C13H13NO [P-1]; r2SCAN+rVV10 shifted to the HSE06 gap; n(0): 1.80; high-frequency dielectric constant ε∞: 3.22; real refractive index (589 nm): 1.84; double refraction at long wavelengths: 0.263; Δn(589 nm): 0.298; Abbe value: 23
Br1 In1 [I41/amd]; r2SCAN+rVV10; minimum indium–bromine bond distance d_min: 2.98 Å